{"compound": "reaction MoO(acac)2* → Mo(acac)2* + O* on Mo(111)", "system": "acac: acetylacetonate", "method": "harmonic transition-state theory on RPBE//rev-vdW-DF2", "base-10 logarithm of the forward reaction rate constant in s⁻¹ at 200 °C": 6.3, "base-10 logarithm of the forward reaction rate constant in s⁻¹ at 300 °C": 7.4, "base-10 logarithm of the forward reaction rate constant in s⁻¹ at 400 °C": 8.2, "300 °C reverse rate constant per site at unit coverages, log10(k/s⁻¹)": 7.1}
{"compound": "encounter complex of Co(CO)3 and CH3OH en route to the oxidative-addition product CoH(CH3O)(CO)3 in the gas phase", "system": "doublet", "method": "PBE0-D3(BJ)//ωB97X-D3(BJ)", "remark": "not checked against measurements", "ΔH_298 with respect to the isolated reactants [kJ/mol]": -36.1}
{"compound": "cluster of 5 Sb atoms on α-cristobalite SiO2(101) terminated by 2.4 OSi(CH3)3 and 2.4 OH groups per square nanometer", "system": "unreacted with the surface", "method": "PBEsol", "remark": "the same calculation in r2SCAN+rVV10 missed its lab check; may include a change of the surface itself; an atom lies within the surface; the flat form isn't level", "flat-lying to heaped or upright conversion energy [eV]": -1.19}
{"compound": "a free-standing (10-10) film of 6 cation layers cut from wurtzite (P63mc) AlN", "system": "3×2 cell, bare, doped with 1 Lu for Al per 92 Å² cell, dopants in the middle layers", "method": "one-shot HSE06 on r²SCAN+rVV10 orbitals and geometries", "remark": "not checked against measurements; the k-mesh can miss a band edge; 4f levels left out", "surface ionization potential on the side where the vacuum level lies higher [eV]": 6.46, "E_vac − E_VBM at the surface with the lower E_vac [eV]": 6.39, "electron affinity of the surface with the higher vacuum level [eV]": 2.52, "electron affinity Eea of the termination with the lower vacuum energy [eV]": 2.45, "computed bandgap energy (counting any surface states) [eV]": 3.94}
{"compound": "gaseous AsMe2(SiMe3)", "system": "name: dimethyl(trimethylsilyl)arsine", "method": "G0W0@ωB97X-D3(BJ)//ωB97X-D3(BJ)", "remark": "not checked against measurements", "IE of occupied level 12, numbered from the top with degenerate levels merged [eV]": 22.0, "IE of occupied level 13, numbered from the top with degenerate levels merged [eV]": 22.8, "IE of occupied level 14, numbered from the top with degenerate levels merged [eV]": 23.2}
{"compound": "monoclinic zirconium dioxide", "system": "V_O-Cl_O, charge 0, spin 1/2, on the O site with 3 Zr at a mean 2.09 Å and the O site with 3 Zr at a mean 2.09 Å, about C1 symmetry, nucleus: Zr with 7 O at 2.07 to 2.27 Å, 3.09 Å from the atom with the most spin", "method": "DD-PBE0 on HSE06 geometries", "remark": "hardly checked against measurements for such a metal; much of the isotropic part may be the PAW potential's error; the isotropic part is numerically unsure by about 3 MHz; the orbital term is left out, and may be large; the isotropic part lacks core polarization", "⁹¹Zr Fermi contact term A_iso [MHz]": 32.6}
{"compound": "zinc oxide (ZnO)", "system": "V_O-Mg_Zn, net spin 1 μB at charge +1 and 0 μB at charge 0", "method": "HISS", "remark": "one charge is never the lowest (negative U); the pair isn't bound at some charges; this method missed its lab check", "(+/0) charge transition level above the VBM [eV]": 2.16, "donor ionization energy (+/0) [eV]": 1.30}
{"compound": "La substituting for Ni in amorphous Ni55W45", "system": "mean over sites", "method": "RPBE on r²SCAN geometries", "remark": "not checked against measurements; a learned potential made the glass", "substitutional energy with respect to bulk lanthanum and bulk nickel [eV]": 2.82}
{"compound": "γ-InSe:P (R3m) with 2% of Se replaced by P (3.4 × 10^20 cm^-3)", "system": "bulk layered crystal, periodic array of neutral dopants, site beside 3 In (in its layer's lower half, along z), at the undoped r2SCAN+rVV10 lattice, site symmetry 3m, no spin-orbit coupling", "method": "TASK on r²SCAN+rVV10 geometries", "remark": "not checked against measurements; another form is close in energy, and other methods may prefer it", "Fermi energy below the valence band edge for jellium doping of the pure host to the same hole density [eV]": 0.248}
{"compound": "[La(C2H4NO2)2(H2O)5]+ (solvent: water)", "system": "capped square antiprismatic, singlet, ligand bound by 2 amine N and 2 carboxyl O; ligand, in any protonation state: glycinate", "method": "ωB97M-V/SMD//B3LYP-D4 with no outer waters", "La-O(carboxyl) bond order (Wiberg)": 0.34, "Wiberg bond order of the La–N(amine) bond": 0.27, "smallest La–O(water) Wiberg bond index (WBI)": 0.21, "max. WBI(La–OH2)": 0.24}
{"compound": "amorphous phase of In-Ga-Zn-O with 1:2:1 cation stoichiometry", "system": "O atom (neighbours Ga at 1.81 Å (which has 4 O), Ga at 1.86 Å (4 O)), defect-free, quenched sample 8", "method": "r2SCAN", "remark": "not checked against measurements; a learned potential made the glass", "initial-state chemical shift of the O 1s binding energy from its mean in the defect-free film [eV]": 0.22}
{"compound": "NbCl5 adsorbed on bare CoSi2(111), ending in a Si-Co-Si trilayer", "system": "coverage 0.91 per nm², intact", "method": "rev-vdW-DF2", "remark": "not checked against measurements; partly dissociated, with a bond stretched by over 18%; at best metastable, as a reacted form is lower in r2SCAN+rVV10", "ΔE_ads (negative means binding) [eV]": -1.59}
{"compound": "grain boundary diffusion of N along the Σ7 (321)[-111] symmetric tilt boundary in fcc Ir", "method": "RPBE", "remark": "the same calculation in r2SCAN missed its lab check", "energy barrier for interstitial nitrogen migration parallel to [-111] [eV]": 0.90, "energy barrier for interstitial nitrogen migration parallel to [1-45] [eV]": 1.11}
{"compound": "pristine Pt(111)", "system": "ordered monolayer of the phosphonic acid C12H27O3P (R-PO(OH)2 → RPO3* + H2, R = dodecyl)", "method": "rev-vdW-DF2", "remark": "not checked against measurements; a small difference, which magnifies errors", "incremental reaction energy per added molecule (3.75 → 4.28 nm⁻², negative if exothermic) [eV]": -1.1, "incremental reaction energy per added molecule (4.28 → 5.00 nm⁻², negative if exothermic) [eV]": -0.2}
{"compound": "CH3CH(CH2)CH3-covered Al/Cu-terminated θ-CuAl2(101) surface", "system": "1.41 nm² cell", "method": "rev-vdW-DF2", "remark": "at best metastable in rev-vdW-DF2; may be far too high, as forms that rebuild the surface were set aside", "electron work function at a surface coverage of 7.1 nm⁻² [eV]": 3.70, "average net Bader charge on each adsorbate at 7.1 nm^-2 [e]": -0.57}
{"compound": "exit-channel complex of the gas-phase WH3Br2 + SiH4 → WH4Br + SiH3Br ligand exchange", "system": "doublet", "method": "ωB97M-V//ωB97X-D3(BJ)", "remark": "not checked against measurements; strong spin-orbit coupling is left out", "ΔH_298 with respect to the isolated reactants [kJ/mol]": -13.2}